Simulation summary

r²SCAN+rVV10 predicts that monoclinic C₅FeTe₅ in C2/c, No. 15 has a first-shell ⟨d⟩ at the Te site of 1.908 Å.
OFR2 gives hexagonal HfTe (hafnium telluride) in P-6m2, No. 187 a formation energy of -0.76 eV atom⁻¹.
DFT-HSE06 gives tetragonal CsRbVF₂Br₄ in I-4m2, No. 119 (remark: doubtful) an electron effective mass m* of 9.29 m0.
LAK gives tetragonal MnMoO₄ (manganese molybdenum oxide) in P4/nbm, No. 125 (remark: not the ground state) a magnetic moment of 0.83 μB/atom.
DFT-r2SCAN predicts that tetragonal CdB₂O₄ in I4/m, No. 87 (-3.6% [001] uniaxial strain) has a direction-averaged hole mass m_h (harmonic mean) of 1.481 m0, a ΔE vs. the undeformed cell of 17.95 meV/atom and a uniaxial stress (+ tensile, − compressive) of -15.16 GPa.
DFT-PBEsol predicts that hexagonal Ti₂VRuN₄ (titanium vanadium ruthenium nitride) in P-6m2, No. 187 has an average DOS within approximately ±0.2 eV of the Fermi level of 0.316 states/eV per atom.
DFT (LDA) gives BaPd2Ga in R-3m an average DOS within approximately ±0.2 eV of the Fermi level of 0.473 states/eV per atom and an average Fermi velocity of 5.225 10⁵ m/s.
DFT (LDA) predicts that monoclinic CaP₄ (calcium phosphide) in P2₁/c, No. 14 (remark: doubtful: it includes the strain energy of another functional's geometry) has a formation energy of -0.49 eV atom⁻¹.
MACE-MPA-0 (machine-learned potential) gives tetragonal Rb₂NiCl₅ (rubidium nickel chloride) in I4mm, No. 107 a formation energy of -1.37 eV atom⁻¹.
DFT-r2SCAN predicts that LaSn2TaO6 in R-3 has a lattice parameter a of 6.322 Å, a c-axis length of 13.32 Å, a ρ of 7.060 g/cm³ and a mean nearest-neighbour distance of 2.102 Å.
DFT-HSE06 predicts that MgCd3S3Te in P3m1 (on the lattice of MgZn3S3Te) has a computed direct gap E_g,dir of 0.901 eV.
DFT-PBEsol predicts that monoclinic Cu₃Bi₃Te₅Se in Cm, No. 8 has a formation energy of -0.06 eV atom⁻¹.
DFT-HSE06 predicts that tetragonal Ba₂FeZnN (barium iron zinc nitride) in P4/mmm, No. 123 (remark: not the ground state; doubtful) has a mean atomic volume of 23.6 Å³/atom.
DFT-r2SCAN predicts that tetragonal Ni-Co-Sn compound Ni₅Co₂Sn in I4/mmm, No. 139 has a mean atomic volume of 11.6 Å³/atom.
rMS-RPBEl predicts that hexagonal Y-Pd-In compound Y₃Pd₂In₃ in P-62m, No. 189 (under biaxial strain of -0.8% in the (0001) plane) has a mean atomic volume of 23.4 Å³/atom.
Measurements on La2Sn2O7 (Fd-3m) find a band gap of 4.5 eV (pyrochlore). WC gives La₂Sn₂O₇ pyrochlore a computed band gap of 2.77 eV.
DFT-r2SCAN predicts that monoclinic ordered KI₁.₅Br₀.₅ in C2/m, No. 12 has a formation energy of -1.25 eV atom⁻¹.
r²SCAN+D3(BJ) gives monoclinic POFCl₂ in P2₁/c, No. 14 a mean atomic volume of 20.6 Å³/atom.
DFT-PBEsol gives bcc Fe in Im-3m (-0.8% uniaxial strain along [111]) an element-resolved orbital moment for the most magnetic element of 0.043 Bohr magnetons, a ΔE vs. the undeformed cell of 0.794 meV/atom and a uniaxial stress (+ tensile, − compressive) of -2.901 GPa.
HISS gives orthorhombic Ni₅PdGe₃ (nickel palladium germanide) in Amm2, No. 38 (remark: doubtful: it relaxed to a cell whose proportions differ from the given one's by over 8%) a computed band gap of 0.00 eV.
v2-sregTM gives rhombohedral ordered Mg₀.₅Zn₀.₅In in R-3m, No. 166 a computed band gap of 0.00 eV.
DFT (LDA) predicts that trigonal Ba₂SnTe₃ (barium tin telluride) in P-3m1, No. 164 has a G_H of 20.78 GPa, a modulus of elasticity (Hill average) of 53.66 GPa, an elastic constant C11 of 68.27 GPa, an elastic constant C12 of 21.26 GPa and an elastic constant C13 of 36.41 GPa.
DFT-HSE06 predicts that monoclinic Sr₂Cu₂ZrSe₅ (strontium copper zirconium selenide) in C2/m, No. 12 (uniaxially strained by +3% along [010], zero transverse strain) has a computed band gap of 0.80 eV.
SG4 gives trigonal Mg₃Cd₂HgSe₆ (magnesium cadmium mercury selenide) in P3m1, No. 156 a mean atomic volume of 27.3 Å³/atom.